DFT results

According to PBEsol, Ti2Ta2CoAl7 [Imm2] (-1% biaxial strain in the (001) plane) has a largest Co–ligand distance in the first coordination shell of 2.765 Å and a strain along the (001) plane normal of 0.839 %. At the r²SCAN level, CaCoF5 [C2/m, No. 12] ((001)-plane biaxial strain: -3%) shows a largest Co–ligand distance in the first coordination shell of 1.908 Å and a strain along the (001) plane normal of 0.403 %. At the PBEsol level, CoNiCu3 [Imm2, No. 44] (P = 20 GPa) shows a largest Co–ligand distance in the first coordination shell of 2.442 Å and a relative change in volume ΔV/V0 of -8.247 %. At the r²SCAN level, CoNiCu4Al4 [Cm, No. 8] (+1% strain applied along the [001] axis) shows a largest Co–ligand distance in the first coordination shell of 2.740 Å and an average lateral strain of -0.278 %. According to r²SCAN, Ta2Ir5Co [Amm2, No. 38] ((001)-plane biaxial strain: +1%) has a largest Co–ligand distance in the first coordination shell of 2.797 Å and a strain along the (001) plane normal of -0.660 %. According to PBEsol, Ti2Mo5Co [Pmmm, No. 47] has a largest Co–ligand distance in the first coordination shell of 3.112 Å. According to PBEsol, Mn3Fe4Co [P2/m, No. 10] (P = 15 GPa) has a largest Co–ligand distance in the first coordination shell of 2.383 Å and a relative change in volume ΔV/V0 of -5.656 %. According to r²SCAN, MnFe3Co3Pt [Pmm2, No. 25] has a largest Co–ligand distance in the first coordination shell of 3.046 Å. At the PBEsol level, FeCo3Pt [P21/m, No. 11] ((001)-plane biaxial strain: +1.5%) shows a largest Co–ligand distance in the first coordination shell of 2.787 Å and a strain along the (001) plane normal of -1.603 %. According to r²SCAN, Ti3Co2NiSi3 [Cm, No. 8] ((001)-plane biaxial strain: +0.75%) has a largest Co–ligand distance in the first coordination shell of 2.569 Å and a strain along the (001) plane normal of -0.860 %. At the PBEsol level, Mn5Co6Ge [Immm] (-1% uniaxial strain along [001]) shows a largest Co–ligand distance in the first coordination shell of 2.452 Å and an average lateral strain of 0.277 %. According to r²SCAN, Zr2CoNiSi2 [C2/m, No. 12] (-1.5% strain applied along the [100] axis) has a largest Co–ligand distance in the first coordination shell of 2.546 Å and an average lateral strain of 0.334 %. According to PBEsol, CoPd [Pmma, No. 51] ((001)-plane biaxial strain: +3%) has a largest Co–ligand distance in the first coordination shell of 2.716 Å and a strain along the (001) plane normal of -2.552 %. At the r²SCAN level, CoNiAl3 [Imm2, No. 44] ((100)-plane biaxial strain: -0.5%) shows a largest Co–ligand distance in the first coordination shell of 2.436 Å and a strain along the (100) plane normal of 0.378 %. At the PBEsol level, CoNi5 [P2/m, No. 10] ((100)-plane biaxial strain: +1.5%) shows a largest Co–ligand distance in the first coordination shell of 2.477 Å and a strain along the (100) plane normal of -1.087 %. According to PBEsol, Ni2Co7 [Immm, No. 71] ((100)-plane biaxial strain: +2%) has a largest Co–ligand distance in the first coordination shell of 2.522 Å and a strain along the (100) plane normal of -1.151 %. According to PBEsol, Co2NiCu [P21/m] (+1.5% uniaxial strain along [100]) has a largest Co–ligand distance in the first coordination shell of 2.538 Å and an average lateral strain of -0.432 %. According to r²SCAN, MoIr2Co [Cmcm, No. 63] ((001)-plane biaxial strain: +0.75%) has a largest Co–ligand distance in the first coordination shell of 2.726 Å and a strain along the (001) plane normal of -0.514 %. At the PBEsol level, FeCoPtNi [P2/m, No. 10] ((100)-plane biaxial strain: -1%) shows a largest Co–ligand distance in the first coordination shell of 2.607 Å and a strain along the (100) plane normal of 0.657 %. According to r²SCAN, HfCoSi [Pnma, No. 62] ((010)-plane biaxial strain: -2%) has a largest Co–ligand distance in the first coordination shell of 2.400 Å and a strain along the (010) plane normal of 1.712 %. At the r²SCAN level, Co2C [Pnnm, No. 58] (-2.25% strain applied along the [100] axis) shows a largest Co–ligand distance in the first coordination shell of 1.891 Å and an average lateral strain of 0.811 %. At the r²SCAN level, CoNiSi4 [Pmmn] (+3% biaxial strain in the (100) plane) shows a largest Co–ligand distance in the first coordination shell of 2.351 Å and a strain along the (100) plane normal of -2.264 %. According to PBEsol, CoNi [Pmma] (at 20 GPa) has a largest Co–ligand distance in the first coordination shell of 2.409 Å and a relative change in volume ΔV/V0 of -6.946 %. According to r²SCAN, MoWCoNi2Si4 [C2, No. 5] (P = 8 GPa) has a largest Co–ligand distance in the first coordination shell of 2.514 Å and a relative change in volume ΔV/V0 of -3.732 %.